Simulation summary

Sr2CoGe2O7 (P-421m) by r²SCAN (remark: doubtful) → theoretical widest DOS gap near the Fermi level EF 1.391 eV
KAuO2 (Cmcm), neutral Li interstitial, 48-atom cell by GGA-PBEsol (remark: doubtful: the moment doesn't fit the electron count, so bands are partly filled on this k-mesh) → theoretical widest DOS gap near the Fermi level EF 1.349 eV, theoretical HOMO-LUMO gap 0.000 eV
SrBaGeSe₄ (P2₁/m, No. 11), Pb-for-Ge substitution (Pb(Ge)), 1 out of 4 by DD-RSH-CAM → theoretical widest DOS gap near the Fermi level EF 2.350 eV, theoretical HOMO-LUMO gap 2.350 eV
spinel ZnGa2O4 (Fd-3m), Co substituting for Zn, 1 in 4 by r²SCAN+rVV10 → theoretical widest DOS gap near the Fermi level EF 1.386 eV, theoretical HOMO-LUMO gap 1.386 eV
MgPSe₃, Bi-for-Se substitution (Bi(Se)) in a sheet, 1 out of 24 by LDA (remark: doubtful) → theoretical widest DOS gap near the Fermi level EF 1.109 eV
GaIn₅P₄As₂ (P-4m2, No. 115), Sb-for-P substitution (Sb(P)) (next to 4 In), 1 out of 8 by DD-PBE0 → theoretical widest DOS gap near the Fermi level EF 0.542 eV, theoretical HOMO-LUMO gap 0.542 eV
Re2S3Te (P-1) by r²SCAN+D3(BJ) → theoretical widest DOS gap near the Fermi level EF 1.062 eV, theoretical HOMO-LUMO gap 1.062 eV
tungstia (Pbcn, No. 60), Te-for-W substitution (Te(W)), 1 out of 8 by HSE06 (remark: doubtful: the cells may differ in a second way, such as a distortion that only some of them made, so their differences needn't come from the stated change) → theoretical widest DOS gap near the Fermi level EF 3.004 eV, theoretical HOMO-LUMO gap 3.004 eV [experimental value: undoped WO3 (γ, monoclinic I): band gap 2.6 eV (298 K)]
thortveitite-type scandium digermanate, Se-for-O substitution (Se(O)) (site 2 of 3), 1 out of 21 by GGA-PBEsol → theoretical widest DOS gap near the Fermi level EF 2.996 eV, theoretical HOMO-LUMO gap 2.996 eV
AuCs₅O₂Se (P4/mmm, No. 123), Zn-for-Au substitution (Zn(Au)), 1 out of 4 by DSH → theoretical widest DOS gap near the Fermi level EF 2.568 eV, largest on-site spin moment 0.021 μ_B
Nb₆Mg₃O₁₁ (P-3m1, No. 164), Co-for-Nb substitution (Co(Nb)), 1 out of 12 by HSE06 → theoretical widest DOS gap near the Fermi level EF 0.775 eV, theoretical HOMO-LUMO gap 0.775 eV, total spin moment ms of the cell 2 μ_B, largest on-site spin moment 2.214 μ_B
CdMnBr4 (R-3m), Fe substituting for Mn, 1 in 4 by HSE06 (remark: doubtful) → theoretical widest DOS gap near the Fermi level EF 2.168 eV